Computed values

XeF₂ [I4/mmm], +0.75% uniaxial strain along [001]
functional: mBEEF
effective mass of electrons: 1.75 m_0